Simulation summary

Within DLPNO-CCSD(T)/CBS//B3LYP-D4 plus ωB97M-V/SMD solvation, the aqueous cleavage of the Si-Si bond of SiH2F-SiH3 (a cluster model of silicon) by F⁻ with NH4⁺ (3 further explicit waters, etchant at 1 mol/L, its parts already together, associative path) (remark: this method missed its lab check; no saddle was found, so a constrained structure stands in for it) is found to have a free energy of the Si–F bond-forming transition state TS1 relative to the isolated reactants at 25 °C of 30.5 kJ mol⁻¹.

Within r²SCAN-D4/SMD//B3LYP-D4, the aqueous cleavage of the Ta-O bond of TaO(OH)2-OTaO(OH)2 (a cluster model of Ta2O5) by HF2⁻ (2 further explicit waters, etchant at 1 mol/L, a path on which the metal first binds the new group) (remark: this method missed its lab check; in ωB97M-V/SMD it lies below a neighboring minimum, so is no barrier from that side; includes the metal's uptake of water; the metal may hold too few waters; forms with a further bridge, which can be much lower, were left out) is found to have a first transition-state free energy with respect to infinitely separated reactants (tantalum–fluorine bond formation and hydrogen transfer, 25 °C) of -47.6 kJ mol⁻¹.

Within r²SCAN-D4/SMD//B3LYP-D4, Si–Si scission by aqueous N(CH3)4⁺/OH⁻ in SiHF2-SiH3 (Si cluster model) (1 M pre-complexed etchant, +3 explicit H2O, associative route) (remark: this method missed its lab check; no saddle was found, so a constrained structure stands in for it) is found to have a free energy of the Si–O bond-forming transition state TS1 relative to the isolated reactants at 25 °C of 25.6 kJ mol⁻¹.

Within DLPNO-CCSD(T)/CBS//B3LYP-D4 plus ωB97M-V/SMD solvation, the aqueous cleavage of the Si-Sb bond of SiF3-SbH2 (a cluster model of antimony-doped silicon) by F⁻ (3 further explicit waters, etchant at 1 mol/L, associative path) (remark: this method missed its lab check; no saddle was found, so a constrained structure stands in for it) is found to have a free energy of the Si–F bond-forming transition state TS1 relative to the isolated reactants at 25 °C of 36.7 kJ mol⁻¹.

the aqueous cleavage of the Si-O bond of SiH2(GeH3)-OH (a cluster model of SiGe) by water (helped by H3PO4) (3 further explicit waters, etchant at 1 mol/L, associative path) was studied in r²SCAN-D4/SMD//B3LYP-D4 (remark: this method missed its lab check; in ωB97M-V/SMD it lies below a neighboring minimum, so is no barrier from that side), where its first transition-state free energy with respect to infinitely separated reactants (silicon–oxygen bond formation and hydrogen transfer, 25 °C) equals 44.0 kJ mol⁻¹ and its relative Gibbs energy of TS2 (Si-O cleavage and H transfer, 25 °C, separated reactants = 0) equals 52.5 kJ mol⁻¹.

the aqueous cleavage of the Sn-O bond of Sn(OH)3-OSn(OH)3 (a cluster model of SnO2) by H2SO4 (3 further explicit waters, etchant at 1 mol/L, its parts already together, a path on which the metal first binds the new group) was studied in ωB97M-V/C-PCM//B3LYP-D4 (remark: this method missed its lab check; includes the metal's uptake of water; the metal may hold too few waters; forms with a further bridge, which can be much lower, were left out), where its free energy of the Sn–O bond-forming transition state TS1 relative to the isolated reactants at 25 °C equals -93.2 kJ mol⁻¹ and its ΔG of the product complex vs. separated reactants (25 °C) equals -112.0 kJ mol⁻¹.

rupture of the Hf-O bond in Hf(OH)3-OTi(OH)3, a doped or mixed HfO2 cluster model, by HCl (aq) (reactants plus 3 explicit H2O, preformed etchant complex conc. 1 M, incoming group attaches to the metal first) was studied in ωB97M-V/SMD//B3LYP-D4 (remark: this method missed its lab check; includes the metal's uptake of water; the metal may hold too few waters; forms with a further bridge, which can be much lower, were left out), where its free energy of the Hf–Cl bond-forming transition state TS1 relative to the isolated reactants at 25 °C equals -42.6 kJ mol⁻¹, its relative free energy ΔG of IM1 at 25 °C (bond still intact, new ligand other than water at the metal centre, separated reactants taken as zero) equals -78.7 kJ mol⁻¹, its TS2 free energy vs. free reactants (2 H transfers, 25 °C) equals -26.9 kJ mol⁻¹, its free energy of intermediate 2, with the bond unbroken and a new non-aqua ligand on the metal centre, relative to the isolated reactants at 25 °C equals -41.3 kJ mol⁻¹ and its free energy at 25 °C of the third activated complex (cleavage of the Hf-O bond) with the separated reactants taken as zero equals -26.9 kJ mol⁻¹.

Si-C bond cleavage of SiF3-CH=CH2 by OH⁻ (aq), a model cluster for low-k dielectric films, pristine or plasma-treated (3 added explicit waters, c(etchant) = 1 mol/L, along the associative path) was studied in DLPNO-CCSD(T)/CBS//B3LYP-D4 plus ωB97M-V/SMD solvation (remark: this method missed its lab check; no saddle was found, so a constrained structure stands in for it; in ωB97M-V/SMD it lies below a neighboring minimum, so is no barrier from that side), where its first transition-state free energy with respect to infinitely separated reactants (silicon–oxygen bond formation and hydrogen transfer, 25 °C) equals 34.4 kJ mol⁻¹.

the scission of the Si–Si bond in the Si native oxide model cluster SiH(OSiH3)2-SiH3 by aqueous OH⁻ (3 added explicit waters, c(etchant) = 1 mol/L, along the associative path) was studied in r²SCAN-D4/SMD//B3LYP-D4 (remark: this method missed its lab check), where its first transition-state free energy with respect to infinitely separated reactants (silicon–oxygen bond formation and hydrogen transfer, 25 °C) equals 31.1 kJ mol⁻¹.

the aqueous cleavage of the Si-Si bond of SiF3-SiH2CH3 (a cluster model of carbon-doped silicon) by OH⁻ (3 added explicit waters, c(etchant) = 1 mol/L, along the associative path) was studied in DLPNO-CCSD(T)/CBS//B3LYP-D4 plus ωB97M-V/SMD solvation (remark: this method missed its lab check), where its Gibbs free energy of the first transition state (Si-O bond formation and 2 H transfers) relative to the separated reactants at 25 °C equals 44.2 kJ mol⁻¹, its ΔG(INT1, adduct) at 25 °C relative to separated reactants equals -57.2 kJ mol⁻¹, its Gibbs energy change from the separated reactants to transition state 2 (Si–Si bond scission) at 25 °C equals 40.5 kJ mol⁻¹, its G(INT2) − G(separated reactants) at 25 °C (bond broken, new group on the center) equals 24.9 kJ mol⁻¹, its free energy at 25 °C of the third activated complex (2 hydrogen transfers) with the separated reactants taken as zero equals 33.3 kJ mol⁻¹ and its ΔG of the product complex vs. separated reactants (25 °C) equals -174.1 kJ mol⁻¹.

the oxidation of the Si-Si bond in the silicon cluster model Si(OH)3-SiH2F by H2O2 in aqueous solution (3 extra explicit H2O, [etchant] = 1 M, multistep oxidation pathway) was studied in r²SCAN-D4/SMD//B3LYP-D4 (remark: this method missed its lab check; in ωB97M-V/SMD it lies below a neighboring minimum, so is no barrier from that side), where its first transition-state free energy with respect to infinitely separated reactants (silicon–oxygen bond formation and hydrogen transfer, 25 °C) equals 19.0 kJ mol⁻¹.

the aqueous cleavage of the Si-O bond of Si(CH2CH2CF3)(CH3)2-OSiH3 (a cluster model of a silylated oxide or low-k film) by HF (3 added explicit waters, c(etchant) = 1 mol/L, along the associative path) was studied in ωB97M-V/C-PCM//B3LYP-D4 (remark: this method missed its lab check; in ωB97M-V/SMD it lies below a neighboring minimum, so is no barrier from that side), where its Gibbs free energy of the first transition state (Si-F bond formation and 2 H transfers) relative to the separated reactants at 25 °C equals 118.1 kJ mol⁻¹ and its Gibbs free energy of TS2 (Si–O bond cleavage with 2 H transfers) relative to the separated reactants at 25 °C equals 116.8 kJ mol⁻¹.

Within ωB97M-V/SMD//B3LYP-D4, V–O bond cleavage in VO(OH)2-OVO(OH)2 (a cluster model of V2O5) by HCl in aqueous solution (reactants plus 3 explicit H2O, preformed etchant complex conc. 1 M, incoming group attaches to the metal first) (remark: this method missed its lab check; includes the metal's uptake of water; the metal may hold too few waters; forms with a further bridge, which can be much lower, were left out) is found to have a free energy of the V–Cl bond-forming transition state TS1 relative to the isolated reactants at 25 °C of 47.7 kJ mol⁻¹, a relative free energy ΔG of IM1 at 25 °C (bond still intact, new ligand other than water at the metal centre, separated reactants taken as zero) of 6.4 kJ mol⁻¹, a relative free energy of the second transition structure (H transfer) at 25 °C, with the sum of the isolated reactants set to zero of 32.0 kJ mol⁻¹, a free energy of intermediate 2, with the bond unbroken and a new non-aqua ligand on the metal centre, relative to the isolated reactants at 25 °C of 22.2 kJ mol⁻¹ and a free energy at 25 °C of the third activated complex (cleavage of the V-O bond) with the separated reactants taken as zero of 44.3 kJ mol⁻¹.

Within PBE0-D3(BJ)/SMD//B3LYP-D4, the aqueous oxidation of the Si-As bond of SiH2(OH)-AsH2 (a cluster model of arsenic-doped silicon) by H2O2 with HCl (nonconcerted oxidation, 3 additional explicit H₂O, 1 M preformed etchant complex) (remark: this method missed its lab check; no saddle was found, so a constrained structure stands in for it) is found to have a free energy of the Si–O bond-forming transition state TS1 relative to the isolated reactants at 25 °C of 49.7 kJ mol⁻¹.

Within r²SCAN-D4/SMD//B3LYP-D4, the aqueous oxidation of the Si-C bond in SiF3-CH2SiH3, a cluster model of SiC or SiCO, by H2O2 (3 extra explicit H2O, [etchant] = 1 M, multistep oxidation pathway) (remark: this method missed its lab check; in ωB97M-V/SMD it lies below a neighboring minimum, so is no barrier from that side) is found to have a first transition-state free energy with respect to infinitely separated reactants (silicon–oxygen bond formation and hydrogen transfer, 25 °C) of 33.5 kJ mol⁻¹.

the aqueous cleavage of the Si-N bond of SiF3-N(SiH3)2 (a cluster model of silicon nitride) by HF (6 further explicit waters, etchant at 1 mol/L, associative path) was studied in ωB97M-V/C-PCM//B3LYP-D4 (remark: this method missed its lab check; no saddle was found, so a constrained structure stands in for it), where its first transition-state free energy with respect to infinitely separated reactants (silicon–fluorine bond formation and hydrogen transfer, 25 °C) equals 36.0 kJ mol⁻¹.